{"formula": "germanium (100)-(2×1) with a single hydrogen on each dimer atom, after adsorbing 2.3 HCl per square nanometre", "case": "cell area 1.28 nm²", "xc": "r2SCAN+rVV10", "remark": "a rebuilt layer, which a real surface needn't reach", "initial mean Bader charge on lifted surface Ge with 1 bonds to added H [e]": 0.31, "average Bader atomic charge after the modification, for lifted surface Ge bonded to 1 of the added H [e]": 0.67, "initial (pre-modification) average length of the surviving Ge–Ge back bonds of a lifted surface Ge that gains 1 H from the added atoms [Å]": 2.495, "mean interatomic distance r(Ge–Ge) in the intact back bonds once the surface is modified, for a lifted surface Ge with 1 added H attached [Å]": 2.418}
{"formula": "H/Au(100) with 17.8 H atoms nm⁻² adsorbed on the originally clean surface", "case": "cell area 1.34 nm²", "xc": "r2SCAN+rVV10", "remark": "a rebuilt layer, which a real surface needn't reach", "q_Au from Bader analysis before modification, averaged over surface Au that will bond to 1 added H [e]": 0.00, "Q_Bader (mean, after modification) of surface Au bonded to 1 added H [e]": 0.02, "mean interatomic distance, prior to modification, along the Au–Au back bonds that stay intact, for surface Au binding 1 added H [Å]": 2.894, "mean bond distance from surface Au carrying 1 added H to its back-bonded Au neighbours, intact bonds, after modification [Å]": 2.892}
{"formula": "NH₂/H-terminated GaN(101̄0) (NH₂ on every top Ga, H on every top N) with 6.1 HCl nm⁻² adsorbed", "case": "cell area 0.99 nm²", "xc": "r2SCAN+rVV10", "q_Ga from Bader analysis before modification, averaged over surface Ga that will bond to 1 added Cl [e]": 1.69, "Q_Bader (mean, after modification) of surface Ga bonded to 1 added Cl [e]": 1.67, "mean d(Ga–N) of intact back bonds, pre-modification, surface Ga receiving 1 added Cl [Å]": 1.954, "avg. Ga-N back bond length, modified surface, intact bonds, surface Ga with 1 added Cl [Å]": 1.936}
{"formula": "TiO₂-terminated tetragonal SrTiO₃ (001), bare before modification, with 5.0 O/nm² substituted by 2 Cl each", "case": "cell area 1.21 nm²", "xc": "r2SCAN+rVV10", "remark": "a rebuilt layer, which a real surface needn't reach", "q_Sr from Bader analysis before modification, averaged over surface Sr that will bond to 1 added Cl [e]": 1.62, "Q_Bader (mean, after modification) of surface Sr bonded to 1 added Cl [e]": 1.62, "mean d(Sr–O) of intact back bonds, pre-modification, surface Sr receiving 1 added Cl [Å]": 2.695, "avg. Sr-O back bond length, modified surface, intact bonds, surface Sr with 1 added Cl [Å]": 2.774}